Computed values

[transition-state theory on rev-vdW-DF2//r2SCAN+rVV10] bare Cu(111) slab, reaction Hf(NMe2)4 → C8H23HfN4* + H* (by C-H scission; Hf(NMe2)4 = tetrakis(dimethylamido)hafnium) at a full inhibitor layer of hexafluoroacetylacetone (enol) (bound by Hhfac → C5HO2F6* + ½ H2; 2.7 per nm²), cell footprint 1.48 nm², gas pressure set to 10 Pa (remark: not checked against measurements; assumes that the H is carried off; the inhibitors move aside, over an unknown barrier; with estimated vibrations): log10 of the net rate per site in s⁻¹, ignoring competing reactions (150 °C) = -13.3, log10 of the net rate per site in s⁻¹, ignoring competing reactions (250 °C) = -11.8, log10 of the net rate per site in s⁻¹, ignoring competing reactions (350 °C) = -10.7
[transition-state theory on rev-vdW-DF2//r2SCAN+rVV10] a-Al2O3 slab with 7.2 surface OH per nm², reaction [C2H5S]* + Mo(CO)6 → [C2H5S]Mo(CO)5* + CO at a full inhibitor layer of ethanethiol (bound by EtSH + OH* → C2H5S* + H2O; 4.5 per nm²), cell footprint 1.11 nm², gas pressure set to 10 Pa (remark: not checked against measurements; one patch of a glass that a learned potential made; the slab has a lower form; with estimated vibrations): log10 of the net rate per site in s⁻¹, ignoring competing reactions (150 °C) = -10.7, log10 of the net rate per site in s⁻¹, ignoring competing reactions (250 °C) = -8.6, log10 of the net rate per site in s⁻¹, ignoring competing reactions (350 °C) = -7.2